Simulation summary

amorphous Ta2O5 with 4.7 OH per nm², reaction O-H* + Ru(EtCp)(dmpd) → O-Ru(dmpd)* + EtCpH (Ru(EtCp)(dmpd) = (2,4-dimethylpentadienyl)(ethylcyclopentadienyl)ruthenium), 1.27 nm² cell, gas at 10 Pa; transition-state theory on HSE06-D3(BJ)//r²SCAN+rVV10 (remark: r2SCAN+rVV10 missed its lab check on sticking probabilities; one patch of a glass that a learned potential made; the product can fall back, so it assumes a further step that takes 1 s; the saddle may be that of another motion; the slab has a lower form); log10 of the net rate per site in s⁻¹ at 150 °C, ignoring competing reactions: -12.0; log10 of the net rate per site in s⁻¹ at 250 °C, ignoring competing reactions: -8.3; log10 of the net rate per site in s⁻¹ at 350 °C, ignoring competing reactions: -6.0; log10 of the net rate per site in s⁻¹ at 450 °C, ignoring competing reactions: -4.7
clean Co(0001) surface, reaction CCTBA → C12H9Co2O6* + H* (by C-H scission; CCTBA = dicobalt hexacarbonyl tert-butylacetylene), in-plane cell area 1.47 nm², pressure of the gas 10 Pa; transition-state theory on optB88-vdW//r²SCAN+rVV10 (remark: r2SCAN+rVV10 missed its lab check on sticking probabilities; with estimated vibrations); log10 of the net rate per site in s⁻¹ at 150 °C, ignoring competing reactions: 4.1; log10 of the net rate per site in s⁻¹ at 250 °C, ignoring competing reactions: 4.1; log10 of the net rate per site in s⁻¹ at 350 °C, ignoring competing reactions: 4.0; log10 of the net rate per site in s⁻¹ at 450 °C, ignoring competing reactions: 4.0
amorphous MoO3 with 4.1 OH per nm² (a model of molybdenum's native oxide), reaction Mo(C6H6)2 → C12H11Mo* + H* (by C-H scission, and then H2O leaves to the gas, taking the surface's OH with it), 1.46 nm² cell; rev-vdW-DF2//r²SCAN+rVV10 (remark: r2SCAN+rVV10 missed its lab check on barriers; a higher saddle may lie on the way; a lower path may exist; a structure isn't fully relaxed; its electronic state is in doubt; one patch of a glass that a learned potential made; other bonds change too; the path was followed in a higher electronic state); reaction barrier from the adsorbed state: 1.34 eV; apparent activation energy relative to the separated reactants: -0.71 eV
bare TiN(100), trimethylindium adsorbed on a full inhibitor layer of butanethiol (bound by BuSH → C4H9S* + ½ H2; 5.6 per nm²), less one molecule per cell,, 1.78 nm² cell, gas at 10 Pa; transition-state theory on rev-vdW-DF2//r²SCAN+rVV10 (remark: not checked against measurements; its electronic state is in doubt; the reference layer relaxed to a lower form; with estimated vibrations); base-10 logarithm of the equilibrium fractional coverage of the intact adsorbate at 250 °C, without reactions: -9.4
clean CoSi2(111) terminated by a Si-Co-Si trilayer, tricarbonyl(trimethylenemethane)ruthenium adsorbed on a full inhibitor layer of (dimethylamino)trimethylsilane (bound by SiMe3(NMe2) → SiC5H14N* + H*; 2.7 per nm²), in-plane cell area 1.10 nm², pressure of the gas 10 Pa; transition-state theory on rev-vdW-DF2//r²SCAN+rVV10 (remark: not checked against measurements; with estimated vibrations); base-10 logarithm of the equilibrium fractional coverage of the intact adsorbate at 250 °C, without reactions: -10.3
α-cristobalite SiO2(101) with a surface OCH3 density of 4.9 nm⁻², MoCl5 adsorbed, 1.63 nm² of surface per supercell; HSE06-D3(BJ)//r²SCAN+rVV10 (remark: not checked against measurements); molecular adsorption energy, E(surface + molecule) − E(surface) − E(molecule): -0.82 eV
chlorinated m-HfO2(-111) (2.3 terminal Cl/nm², 6.9 bridging Cl/nm²), tetrakis(ethylmethylamido)hafnium adsorbed, 1.31 nm² of surface per supercell; transition-state theory on optB88-vdW//r²SCAN+rVV10 (remark: not checked against measurements; includes the strain of a crowded layer); Arrhenius E_des for intact molecular desorption at 250 °C: 0.94 eV; decadic logarithm of the molecular desorption rate constant in s⁻¹ at 150 °C: 7.9; decadic logarithm of the molecular desorption rate constant in s⁻¹ at 250 °C: 10.1; decadic logarithm of the molecular desorption rate constant in s⁻¹ at 350 °C: 11.5; decadic logarithm of the molecular desorption rate constant in s⁻¹ at 450 °C: 12.6
Si(110) surface with each topmost Si atom capped by one hydrogen atom, reaction MoOCl4 → MoOCl3* + Cl* (opening one of the surface's Si-Si bonds), in-plane cell area 1.25 nm², pressure of the gas 10 Pa; transition-state theory on optB88-vdW//r²SCAN+rVV10 (remark: r2SCAN+rVV10 missed its lab check on sticking probabilities; a higher saddle may lie on the way; a spin crossing wasn't calculated; an approximate top, which may be no true saddle; an electron probably moves on adsorption; its electronic state is in doubt); log10 of the rate constant from the adsorbed state in s⁻¹ at 250 °C: -3.9
OH-terminated amorphous Al2O3 (7.2 OH nm⁻²), reaction SiMe2Cl2 → SiMe2Cl* + Cl* (with one of the surface's OH pulled off it and onto the Si in the product's settled form, so that the unit has no bond to the surface; SiMe2Cl2 = dichlorodimethylsilane), in-plane cell area 1.11 nm², pressure of the gas 10 Pa; transition-state theory on ωB97M-V//r²SCAN+rVV10 (remark: r2SCAN+rVV10 missed its lab check on sticking probabilities; a lower path may exist; a product has no bond to the surface, and might desorb; one patch of a glass that a learned potential made; the product can fall back, so it assumes a further step that takes 1 s; the slab has a lower form; with estimated vibrations); log10 of the net rate per site in s⁻¹ at 150 °C, ignoring competing reactions: -4.9; log10 of the net rate per site in s⁻¹ at 250 °C, ignoring competing reactions: -4.1; log10 of the net rate per site in s⁻¹ at 350 °C, ignoring competing reactions: -3.6; log10 of the net rate per site in s⁻¹ at 450 °C, ignoring competing reactions: -4.0
clean Ru(0001) surface, reaction Ru(tmm)(CO)3 → C7H5O3Ru* + H* (by C-H scission; Ru(tmm)(CO)3 = tricarbonyl(trimethylenemethane)ruthenium) at a full inhibitor layer of octylphosphonic acid (bound by OctPO3H2 → PC8H18O3* + ½ H2; 5.7 per nm²), less one molecule per cell,, 1.57 nm² of surface per supercell; optB88-vdW//r²SCAN+rVV10 (remark: not checked against measurements; from a constrained structure, not a true saddle; the reference layer relaxed to a lower form); apparent activation energy relative to the separated reactants: 3.06 eV; reaction barrier from the adsorbed state: 3.90 eV; ΔETS, inhibited minus uninhibited surface, each at its best site: 5.79 eV
β-Si3N4(0001) slab with surface densities of 6.0 nm⁻² for Cl and 6.0 nm⁻² for NH, tricarbonyl(trimethylenemethane)ruthenium adsorbed, 1.50 nm² of surface per supercell; optB88-vdW//r²SCAN+rVV10 (remark: not checked against measurements); molecular adsorption energy, E(surface + molecule) − E(surface) − E(molecule): -0.48 eV
bare Cu(111), reaction RuO4 → RuO3* + O* at a full inhibitor layer of 1-octanethiol (bound by OctSH → C8H17S* + ½ H2; 6.1 per nm²), 1.48 nm² cell; rev-vdW-DF2//r²SCAN+rVV10 (remark: not checked against measurements); reaction energy with the products still adsorbed, referenced to the separated reactants: -0.05 eV